Sr2CoTaO6 in Fm-3m, (100) surface, ending in Sr2O2 over CoTaO4, from the bulk band edges; HSE06; electron affinity χ 0.91 eV
La5Si3O13 in P6_3/m, (0001) surface, La-terminated, with 3 O beneath, from the bulk band edges; HSE06; electron affinity χ 1.74 eV
Ca4GeSi in R-3m, (01-15) surface, Ca-terminated, with Si beneath, from the bulk band edges; r²SCAN; electron affinity χ 2.72 eV
Tb3InS6 in Pnnm, (100) surface, S-terminated, with half a plane of Tb, TbS and 2 S beneath, from the bulk band edges; r²SCAN (remark: 4f levels left out); electron affinity χ 4.54 eV
MgNiO3 in Pnma, (100) surface, terminated by 2 O, with Mg beneath, from the bulk band edges; HSE06; electron affinity χ 6.58 eV
Cs3LaBr6 in C2/c, (100) surface, terminated by 1.5 Cs (out of 2 Cs), with 2 Br beneath, from the bulk band edges; r2SCAN+rVV10; electron affinity χ 1.08 eV
Mn3O2(BO3) in Pbam, (001) surface, Mn3O4-terminated, with Mn3O6B2 beneath, from the bulk band edges; r2SCAN+U; electron affinity χ 4.11 eV
BaCaGeS4 in P2_1/m, (001) surface, Ba-terminated, with S beneath, from the bulk band edges; HSE06; electron affinity χ 0.48 eV